First-principles data

crystal  space group  theory  ΔEf [eV per atom]
KNaMg2H6  Pmma  DFT-PBEsol  -0.26
LiWN2  #194  vdW-DF3-opt2  -0.75
LiTcO2F4  P-421m  r2SCAN+rVV10  -2.27
HgSbS2Br  #12  HSE06+D3  -0.37
Li3Ir2  #166  DFT-PBEsol  -0.08
HfAuAl  #216  DFT-r2SCAN  -0.60
Ga4As3SCl  #31  vdW-DF3-opt2  -0.53
PtSnS  #146  vdW-DF3-opt2  -0.62
As8O11  #1  DFT-r2SCAN  -1.19
Ba4MgCd3  Im-3m  DFT-r2SCAN  -0.27
Bi2AlSe2BrCl4  P-1  r2SCAN+rVV10  -1.18
SrPdH2  P4/mmm  DFT-r2SCAN  -0.58
SrPd3As  #99  DFT-r2SCAN  -0.74
ScZrCo  #69  DFT-r2SCAN  -0.15
Hf2Nb3  #139  DFT-r2SCAN  0.10
Ba2CdTe3  #62  r2SCAN+rVV10  -1.59
Lu2SiCl2  R-3m  r2SCAN+rVV10  -1.75
KSbCl2F2  C2/c  r2SCAN+rVV10  -2.10
Hf3Se2S7  P-1  HSE06+D3  -1.37
LiYS2  #166  DFT-HSE06  -2.05
VBe4C3  #166  DFT-r2SCAN  -0.30
CoNiBe3  #63  DFT-r2SCAN  -0.32
LiBeSi  #194  DFT-PBEsol  -0.03
RhAuBi2  #164  DFT-r2SCAN  -0.11